Relaxed structures from a DFT study of Mo on Al's site in GaAl3P4 (P-43m)

They can include metastable forms and reference structures, such as a clean host or a free molecule. Learned potentials proposed many of the starting structures, and made any amorphous part.

A periodic cell (Al17Ga6MoP24, charge -2, net moment 5 μB), relaxed in DD-RSH-CAM:
48
Lattice="-5.4726 -5.4726 5.4726 -5.4726 5.4726 5.4726 -5.4726 0 -10.9453" pbc="T T T"
Al -8.214 -0.019 -8.186
P -6.903 1.288 -6.795
Al -8.234 -2.779 -5.463
Ga -5.526 -0.036 -5.468
Al -8.205 2.695 -5.501
Ga -10.913 5.439 -5.495
P -9.539 -4.177 -4.165
P -6.879 -1.413 -4.067
P -4.111 1.349 -4.117
P -9.587 1.37 -4.105
Mo -10.964 -2.753 -2.741
Al -5.499 -2.744 -2.716
Al -8.239 -0.008 -2.72
Al -2.748 -0.005 -2.745
Al -10.956 2.713 -2.745
P -6.875 -4.113 -1.375
P -4.113 -1.377 -1.37
P -12.324 1.369 -1.388
P -6.838 1.387 -1.389
P -9.588 4.095 -1.385
P -9.537 -1.319 -1.321
Al -8.241 -2.719 -0.015
Ga -10.94 -0.003 -0.012
Ga -5.488 0.002 0
Al -8.228 2.733 -0.02
P -12.317 -1.401 1.351
P -6.856 -1.379 1.384
P -9.589 1.398 1.39
P -4.092 1.36 1.358
P -6.856 4.097 1.352
Al -10.943 -2.738 2.706
Al -5.497 -2.74 2.749
Al -13.699 -0.016 2.693
Al -8.219 0.015 2.728
Al -5.469 2.731 2.697
P -6.858 -4.124 4.098
P -9.584 -1.379 4.071
P -4.122 -1.404 4.103
P -6.849 1.401 4.065
P -4.089 4.061 4.05
Al -8.198 -2.719 5.47
Ga -10.953 0.002 5.453
Ga -5.497 -0.002 5.461
Al -8.212 2.734 5.475
P -6.899 -1.317 6.77
P -9.601 1.385 6.844
P -6.85 4.095 6.839
Al -8.199 -0.01 8.173

A periodic cell (Al17Ga6MoP24, charge -1, net moment 2 μB), relaxed in DD-RSH-CAM:
48
Lattice="-5.4726 -5.4726 5.4726 -5.4726 5.4726 5.4726 -5.4726 0 -10.9453" pbc="T T T"
P -6.847 -1.359 -9.564
P -9.589 -1.389 -6.824
P -6.921 1.368 -6.825
Al -8.185 -2.739 -5.473
Ga -5.505 0.006 -5.487
Al -8.237 2.736 -5.471
Ga -10.971 -0.022 -5.44
P -9.511 -4.092 -4.111
P -12.34 -1.392 -4.069
P -6.833 -1.382 -4.086
P -9.582 1.374 -4.09
Mo -10.953 -2.789 -2.727
Al -8.205 -0.001 -2.741
Al -2.739 0.008 -2.738
Al -10.947 2.733 -2.737
P -9.547 -1.39 -1.407
P -4.101 -1.365 -1.365
P -12.31 1.374 -1.383
P -6.842 1.391 -1.386
P -9.573 4.113 -1.381
Al -8.207 -2.732 -0.013
Ga -16.388 0.013 0.017
Ga -10.917 -0.021 -0.037
Ga -5.488 0.008 -0.004
Al -8.217 2.746 -0.01
P -12.304 -1.385 1.35
P -9.57 -4.104 1.358
P -6.853 -1.369 1.379
P -9.577 1.379 1.368
P -4.111 1.366 1.371
P -6.846 4.109 1.364
Al -10.935 -2.731 2.72
Al -13.658 -0.008 2.715
Al -8.209 0.019 2.736
Al -10.94 2.734 2.744
Al -5.482 2.734 2.729
Al -5.486 -2.735 2.752
Al -2.766 -0.01 2.755
P -6.854 -4.105 4.112
P -9.565 -1.369 4.093
P -12.311 1.365 4.102
P -6.841 1.379 4.105
P -4.117 4.094 4.087
Al -8.212 -2.732 5.487
Ga -10.932 0.007 5.473
Al -8.203 2.745 5.484
P -9.577 1.388 6.857
Al -8.212 -0.003 8.211

A periodic cell (Al17Ga6MoP24, charge -1, net moment 4 μB), relaxed in DD-RSH-CAM:
48
Lattice="-5.4726 -5.4726 5.4726 -5.4726 5.4726 5.4726 -5.4726 0 -10.9453" pbc="T T T"
P -6.834 -1.344 -9.557
Al -8.209 0.029 -8.187
P -9.556 -1.381 -6.844
P -6.914 1.369 -6.762
Ga -10.919 -5.449 -5.472
Al -8.167 -2.753 -5.501
Ga -5.495 0.012 -5.463
Al -8.254 2.717 -5.441
P -9.51 -4.077 -4.155
P -6.838 -1.392 -4.089
P -9.6 1.343 -4.072
P -4.099 1.366 -4.089
Al -5.494 2.738 -2.759
Mo -10.968 -2.732 -2.735
Al -5.471 -2.74 -2.725
Al -8.221 -0.037 -2.72
Al -2.736 -0.007 -2.737
Al -10.948 2.729 -2.734
P -6.837 -4.098 -1.358
P -4.095 -1.376 -1.362
P -12.297 1.342 -1.399
P -6.853 1.375 -1.382
P -9.583 4.125 -1.386
P -9.504 -1.403 -1.302
Al -8.177 -2.739 0.045
Ga -10.929 -0.033 -0.006
Ga -5.481 0.002 0.002
Al -8.224 2.748 -0.021
P -12.341 -1.377 1.369
P -6.823 -1.367 1.41
P -9.573 1.383 1.371
P -4.104 1.38 1.363
P -6.849 4.099 1.359
Al -13.684 0.032 2.721
Al -8.209 0.016 2.737
Al -5.477 2.742 2.725
Al -5.46 -2.734 2.757
P -6.849 -4.106 4.092
P -9.599 -1.37 4.06
P -6.844 1.393 4.095
P -4.104 4.088 4.092
Al -8.241 -2.733 5.428
Ga -10.935 0.001 5.469
Ga -5.488 -0.023 5.467
Al -8.193 2.752 5.493
P -6.922 -1.372 6.752
P -9.57 1.382 6.852
Al -8.203 -0.027 8.185

A periodic cell (Al17Ga6MoP24, net moment 3 μB), relaxed in DD-RSH-CAM:
48
Lattice="-5.4726 -5.4726 5.4726 -5.4726 5.4726 5.4726 -5.4726 0 -10.9453" pbc="T T T"
P -6.851 -1.356 -9.561
P -6.961 1.368 -6.802
Ga -10.949 -5.449 -5.455
Al -8.159 -2.72 -5.499
Ga -5.471 0.019 -5.49
Ga -10.955 -0.025 -5.443
Al -8.263 2.754 -5.444
P -9.472 -4.093 -4.134
P -6.818 -1.368 -4.107
P -9.593 1.369 -4.083
Al -8.182 0.013 -2.76
Mo -10.953 -2.807 -2.727
Al -2.739 -0.003 -2.737
Al -10.947 2.742 -2.736
P -9.522 -1.383 -1.408
P -4.101 -1.372 -1.368
P -12.3 1.371 -1.388
P -6.838 1.386 -1.386
P -9.569 4.116 -1.385
Al -8.188 -2.745 -0.005
Ga -10.935 -0.025 -0.034
Ga -5.484 0.002 -0.005
Al -8.211 2.742 -0.012
P -9.563 -4.1 1.363
P -12.302 -1.386 1.357
P -6.85 -1.369 1.375
P -9.571 1.362 1.351
P -4.123 1.373 1.377
P -6.846 4.102 1.367
Al -10.93 -2.735 2.727
Al -5.49 -2.738 2.745
Al -13.642 -0.009 2.731
Al -8.209 0.008 2.735
Al -2.782 -0.013 2.739
Al -10.927 2.732 2.727
Al -5.494 2.733 2.745
P -6.86 -4.1 4.108
P -9.568 -1.368 4.096
P -4.119 -1.39 4.116
P -12.298 1.372 4.096
P -6.849 1.362 4.122
P -4.132 4.106 4.107
Al -8.231 -2.744 5.477
Ga -10.936 0.002 5.474
Al -8.209 2.742 5.485
P -6.893 -1.384 6.878
P -9.58 1.383 6.857
Al -8.235 0.011 8.231

A periodic cell (Al17Ga6MoP24, net moment 3 μB), relaxed in HSE06:
48
Lattice="-5.4726 -5.4726 5.4726 -5.4726 5.4726 5.4726 -5.4726 0 -10.9453" pbc="T T T"
P -6.855 -1.352 -9.554
P -9.591 -1.391 -6.825
P -6.943 1.36 -6.795
Al -8.16 -2.727 -5.499
Ga -10.953 -0.013 -5.456
Ga -5.459 0.014 -5.484
Al -8.262 2.744 -5.444
P -9.487 -4.103 -4.144
P -6.821 -1.363 -4.114
P -9.594 1.36 -4.078
Al -8.183 0.007 -2.752
Mo -10.951 -2.807 -2.728
Al -2.737 0.003 -2.737
Al -10.949 2.741 -2.736
P -9.54 -1.376 -1.397
P -4.097 -1.375 -1.376
P -12.301 1.36 -1.392
P -6.84 1.384 -1.379
P -9.566 4.119 -1.393
Al -8.182 -2.741 -0.012
Ga -10.937 -0.013 -0.02
Ga -5.483 -0.006 -0.015
Al -8.212 2.748 -0.012
P -9.559 -4.091 1.359
P -12.304 -1.386 1.352
P -6.845 -1.367 1.372
P -9.564 1.369 1.359
P -4.133 1.364 1.372
P -6.848 4.099 1.375
Al -10.935 -2.736 2.727
Al -5.488 -2.738 2.744
Al -13.639 -0.003 2.728
Al -8.21 0.002 2.737
Al -2.785 -0.007 2.745
Al -10.934 2.735 2.725
Al -5.485 2.737 2.749
P -6.864 -4.09 4.114
P -9.575 -1.369 4.099
P -12.287 1.364 4.102
P -6.854 1.368 4.113
P -4.125 4.112 4.116
Ga -5.49 -5.455 5.484
Al -8.239 -2.74 5.485
Ga -10.936 -0.006 5.484
Al -8.207 2.746 5.484
P -6.875 -1.377 6.867
P -9.58 1.383 6.851
Al -8.235 0.005 8.222

A periodic cell (Al17Ga6MoP24, charge -1, net moment 4 μB), relaxed in HSE06:
48
Lattice="-5.4726 -5.4726 5.4726 -5.4726 5.4726 5.4726 -5.4726 0 -10.9453" pbc="T T T"
P -6.838 -1.348 -9.569
Al -8.201 0.031 -8.19
P -9.553 -1.375 -6.845
P -6.901 1.373 -6.761
Ga -10.924 -5.454 -5.478
Al -8.169 -2.752 -5.503
Ga -5.494 0.01 -5.458
Al -8.251 2.72 -5.441
P -9.521 -4.081 -4.165
P -6.838 -1.394 -4.089
P -9.604 1.342 -4.079
P -4.099 1.364 -4.09
Al -5.494 2.736 -2.757
Mo -10.963 -2.726 -2.734
Al -8.224 -0.037 -2.724
Al -2.736 -0.005 -2.734
Al -10.947 2.734 -2.736
P -6.841 -4.102 -1.359
P -4.105 -1.367 -1.36
P -12.288 1.342 -1.394
P -6.853 1.369 -1.382
P -9.582 4.121 -1.373
P -9.509 -1.396 -1.295
Al -8.178 -2.74 0.045
Ga -10.931 -0.032 0.001
Ga -5.484 0.006 0.005
Al -8.215 2.746 -0.015
P -12.34 -1.372 1.374
P -6.821 -1.366 1.408
P -9.575 1.383 1.368
P -4.106 1.374 1.362
P -6.843 4.11 1.358
Al -13.696 0.032 2.722
Al -8.21 0.016 2.735
Al -10.943 2.731 2.75
Al -5.478 2.741 2.725
Al -5.455 -2.735 2.756
P -6.847 -4.105 4.093
P -9.601 -1.367 4.061
P -6.847 1.39 4.097
P -4.107 4.088 4.094
Al -8.244 -2.737 5.428
Ga -10.934 0.005 5.465
Ga -5.486 -0.023 5.461
Al -8.203 2.749 5.486
P -6.911 -1.377 6.75
P -9.568 1.372 6.852
Al -8.196 -0.032 8.191

A periodic cell (Al17Ga6MoP24, charge -2, net moment 5 μB), relaxed in HSE06:
48
Lattice="-5.4726 -5.4726 5.4726 -5.4726 5.4726 5.4726 -5.4726 0 -10.9453" pbc="T T T"
Al -8.206 -0.015 -8.186
P -6.887 1.29 -6.792
Al -8.24 -2.779 -5.463
Ga -5.522 -0.04 -5.463
Al -8.2 2.695 -5.501
P -9.557 -4.177 -4.167
P -6.877 -1.416 -4.069
P -4.111 1.348 -4.119
P -9.59 1.367 -4.107
Mo -10.964 -2.744 -2.741
Al -5.499 -2.746 -2.712
Al -8.242 -0.012 -2.723
Al -2.748 -0.004 -2.746
Al -10.957 2.717 -2.746
P -6.873 -4.12 -1.374
P -4.118 -1.368 -1.368
P -12.32 1.368 -1.383
P -6.841 1.383 -1.388
P -9.587 4.092 -1.376
P -9.548 -1.316 -1.316
Al -8.241 -2.721 -0.019
Ga -10.943 0 -0.004
Ga -5.492 0.004 0
Al -8.223 2.733 -0.013
P -12.318 -1.396 1.354
P -6.855 -1.377 1.382
P -9.59 1.399 1.39
P -4.094 1.352 1.356
P -6.848 4.105 1.35
Al -10.945 -2.741 2.706
Al -5.497 -2.742 2.748
Al -13.709 -0.014 2.694
Al -8.22 0.015 2.728
Al -5.469 2.728 2.696
P -6.857 -4.126 4.101
P -9.586 -1.378 4.074
P -4.122 -1.399 4.099
P -6.849 1.399 4.064
P -4.089 4.059 4.051
Ga -5.443 5.434 5.445
Al -8.197 -2.722 5.472
Ga -10.949 0.005 5.452
Ga -5.493 0.002 5.455
Al -8.217 2.732 5.468
P -6.889 -1.314 6.765
P -9.599 1.381 6.843
P -6.853 4.093 6.83
Al -8.194 -0.013 8.176
